With hybrid DFT (HSE06), we obtain for O vacancy close to the GaN(0001)/Al2O3 interface (a-Al2O3/GaN(0001) Ga-face, interface 1, 0.8 Å into the a-Al2O3) (remark: one site in one model; a metastable level; a lower structure may be missing; this method missed its lab check) a +2/+1 trap level above the GaN valence band edge of 2.27 eV.
Calculations on a near-interface H_i at the GaN(0001)/pseudomorphic Al0.25Ga0.75N interface (2.7 Å into the GaN from interface 1, the Ga face, (0001), of GaN against Al0.25Ga0.75N, bonded to 1 Ga + 1 N at charge +1, bonded to 3 Ga at charge -1) with DFT (r2SCAN) (remark: one site in one model; the same calculation in HSE06 missed its lab check) yield a +1/-1 trap level above the GaN valence band edge of 2.24 eV.
Calculations on interstitial H near the interface of Si3N4 on the polar faces of GaN (0.9 Å into the amorphous Si3N4 from interface 2, the N face, (000-1), of GaN against Si3N4, bonded to 1 N at charge +1, bonded to 1 Si at charge -1) with hybrid DFT (HSE06) (remark: one site in one model; one charge is only metastable; this method missed its lab check) yield a +1/0 trap level above the GaN valence band edge of 4.95 eV, a (+1/0) charge transition level below the CBM of GaN of -1.73 eV, a trap energy ET − EV for the +1/0 transition, with respect to the a-Si3N4 valence band of 4.63 eV and a depth of the (+1/0) defect level below the conduction band edge of amorphous Si3N4 of -0.19 eV.
With DFT (r2SCAN), we obtain for V_O near the interfaces of SiO2 on polar-terminated GaN (a-SiO2/GaN(0001) Ga-face, interface 1, 5.8 Å into the a-SiO2, site bonded to 2 Si) (remark: one site in one model; a metastable level in HSE06; includes a wider rearrangement of the stack; not converged with the cell's size; the same calculation in HSE06 missed its lab check) a +1/0 trap level above the GaN valence band edge of 1.09 eV.